{"compound": "α-SnO", "space_group": "P4/nmm", "system": "K_Sn-F_O pair, charge 0, atom: K with 1 F at 2.53 Å and 3 O at 2.59 to 2.64 Å, part of the defect", "method": "PBEsol ΔSCF on r2SCAN geometries", "remark": "such values missed their lab check, which had only other elements", "K 2p BE shift referenced to the potassium-on-tin defect with charge -1 [eV]": 0.30}